First-principles data

r2SCAN+rVV10 run on monoclinic Hg3SeS2 (space group #9), (101) surface plane finished: surface energy σ = 0.35 J/m^2
r2SCAN+rVV10 run on LiHf5Te10 (space group P-1), (01-1) surface, another cut finished: surface energy σ = 0.23 J/m^2
HSE06 run on tetragonal Cd5Se4S (space group #82) finished: calculated lowest direct bandgap = 1.59 eV, calculated energy gap including spin-orbit interaction = 1.47 eV
r²SCAN run on orthorhombic Sr23CaSn4O32 (space group #65), (001) surface plane finished: surface energy σ = 0.61 J/m^2
r2SCAN+rVV10 run on tetragonal Ca2LaGeN (space group #123) finished: calculated band gap = 0.00 eV
r²SCAN run on orthorhombic Y3Cu2Ga3 (space group #63) finished: compression modulus = 83 GPa
r²SCAN run on orthorhombic Dy2ThGa4 (space group #71) (remark: 4f moments left out; the magnetic order is undecided) finished: maximum magnetic moment on an individual atom = 0.05 μB, net magnetization = 0.02 T, absolute value of the spin polarization at EF = 7 %
HSE06 run on tetragonal AgZn2AlS4 (space group #121) finished: calculated lowest direct bandgap = 3.10 eV
r2SCAN+rVV10 run on monoclinic CuAlP2S6 (space group #4) finished: volume = 19.9 Å^3/atom
r²SCAN run on tetragonal Cs2SrTa2O7 (space group #139) finished: compression modulus = 69 GPa
RPBE run on B2 MgAg, (110) surface plane (remark: on (110), next to Ag and Mg) finished: DFT-RPBE N2 dissociation barrier starting from the gas-phase molecule = 3.18 eV, DFT-RPBE energy of side-by-side N2 dissociation products = 1.80 eV, RPBE energy of the N2 dissociation transition state relative to the gas-phase molecule and clean surface = 3.178 eV
HSE06 run on RbLaI4 (space group C2/c) finished: calculated lowest direct bandgap = 4.05 eV, calculated energy gap including spin-orbit interaction = 3.75 eV